First-principles data

Task: estimate the HISS result for O-vacancy defect near the interface of an amorphous SiO2 film on amorphous InGaZnO4 (model #2) (distance to interface 1 = 1.2 Å, in a-InGaZnO4, nearest neighbors 1 × In, 2 × Zn) (remark: one site in one model; one charge is only metastable; the glass itself may hold the carrier; the defect moves or rebonds away from this site; a nearby site is lower; not converged with the cell's size; a lower structure may be missing; the same calculation in HSE06 missed its lab check).
Answer: transition level above valence band of amorphous InGaZnO4 (+2/+1) 4.40 eV